Computed values

| Crystal | Case | Theory | Remark | Result |
|---|---|---|---|---|
| nitrogen substituting for oxygen in amorphous indium gallium zinc oxide (In:Ga:Zn = 1:3:2) | original site bonds O–Ga 1.84 Å, O–Zn 1.88 Å, O–In 2.22 Å, EF = E_CBM, chemical potentials from ½N₂ and ½O₂ | HSE06 | a learned potential made the glass; not checked against measurements, and a related check on crystals missed; a single hole may be bound too weakly; one site in one model | formation energy in charge state 0 4.49 eV |
| single gas-phase pair of neutral Cs and Pt atoms | lowest-lying state found, measured from the free-atom dissociation limit | scalar-relativistic PBE0 | not checked against measurements; lacks spin-orbit coupling, which matters here | two-body interaction energy at 1.2 Å separation 136.9 eV; two-body interaction energy at 1.3 Å separation 86.68 eV; two-body interaction energy at 1.4 Å separation 54.68 eV; two-body interaction energy at 1.5 Å separation 34.04 eV; two-body interaction energy at 1.6 Å separation 20.61 eV; two-body interaction energy at 1.8 Å separation 6.230 eV |
| gas-phase ion-pair formation e⁻ + B(OEt) → B⁻ + OEt⁺ (rearranged) + e⁻ | - | r2SCAN-D4//ωB97X-D3(BJ) | not checked against measurements | reaction threshold energy from thermochemistry at 0 K 11.89 eV |
| clean RuAl(110) surface | C atom (bonded to H and 2 C, and to Ru of the surface) of intact adsorbed NiCp2, surface coverage 1.00 nm⁻² | r2SCAN on r2SCAN+rVV10 geometries | partly dissociated, with a bond stretched by over 18% | ground-state Bader charge of C -0.07 e; Bader charge on C in the core-hole state, including the charge of the hole -1.15 e; screening electrons gained by the adsorbate with the core hole (Bader count, which overstates charge transfer) 0.90 |
| amorphous Ga-Zn-O with Ga:Zn = 2:1 | Zn atom (neighbours O at 1.89, 1.91, 2.05 and 2.05 Å; nearest metal Ga at 2.80 Å; 3.63 Å from the defect) at an O vacancy (charge +2; the missing O was bonded to 2 Ga and 2 Zn; nearest metals Ga at 1.8 Å, Zn at 2.3 Å, Zn at 2.6 Å, Ga at 2.6 Å and Zn at 3.0 Å) | HSE06 on r2SCAN geometries | such values missed their lab check; a learned potential made the glass; includes a lasting rearrangement of the glass | ⁶⁷Zn C_Q -27.0 MHz; electric field gradient asymmetry parameter 0.68 |
| gaseous TeS2 | name: tellurium disulfide | ωB97M-V//ωB97X-D3(BJ) | - | E(cation//rearranged cation) − E(cation//neutral) -1.16 eV; anion relaxation energy (E_relaxed − E_neutral geometry) -0.13 eV |
| gas-phase reaction ZnH(nPr) → ZnH2 + propene | - | transition-state theory on PBE0-D3(BJ) | not checked against measurements | log10[k∞(200 °C)/s⁻¹] -6.3; log10[k∞(300 °C)/s⁻¹] -2.9; log10[k∞(400 °C)/s⁻¹] -0.5 |
| bixbyite diindium trioxide | v_In center, In site in a shell of 6 O, mean radius 2.18 Å, charge states -2 and -3 with net moments of 1 μB and 0 μB respectively, the -2 state being metastable | DD-r2SCAN | one charge is never the lowest (negative U); such values missed their lab check | vertical photoionization energy for electron emission from charge state -3 2.31 eV |
| amorphous In-Ga-Zn-O (In:Ga:Zn = 5:1:6) | Zn atom (bonded to 4 O; 3.77 Å from the defect) at an O vacancy (charge 0; the missing O was bonded to 2 In and 2 Zn; nearest metals Zn at 1.7 Å, In at 1.8 Å, In at 2.0 Å, Zn at 2.4 Å and Zn at 3.1 Å) | HSE06 on r2SCAN geometries | such values missed their lab check; a learned potential made the glass | ⁶⁷Zn C_Q 15.5 MHz |
| pristine Mo(110) | reaction SiMe2(nBu)(NMe2) → SiMe2(nBu)* + NMe2* (SiMe2(nBu)(NMe2) = butyl(dimethylamino)dimethylsilane), 10 Pa gas pressure, 1.12 nm² cell | transition-state theory on r2SCAN+rVV10 | this method missed its lab check on sticking probabilities; crowded by its periodic images; the product can fall back, so it assumes a further step that takes 1 s; with estimated vibrations | log10(net TOF / s⁻¹) at 150 °C, without competing reactions 4.3; log10(net TOF / s⁻¹) at 250 °C, without competing reactions 4.3; log10(net TOF / s⁻¹) at 350 °C, without competing reactions 3.0; log10(net TOF / s⁻¹) at 450 °C, without competing reactions 0.3 |
| surface reaction Nb(CH₃)₃Cl₂_ads + H_ads → Nb(CH₃)₃Cl_ads + HCl_ads on Si-terminated NbSi₂(101̄2) | - | RPBE//rev-vdW-DF2 | a lower path, on which other bonds change too, may exist | ΔE‡ from the separately adsorbed reactants 1.60 eV |
| sapphire (aluminum(III) oxide) | Cᵢ center, charge +1, spin 1/2, about C1 symmetry, nucleus: O with 1 C at 1.45 Å and 3 Al at 1.94 to 2.08 Å, 1.45 Å from the atom with the most spin | r2SCAN on HSE06 geometries | this charge is never the stable one | eQV_zz/h at the ¹⁷O nucleus -6.79 MHz; Voronoi spin population of the atom 0.048 electrons |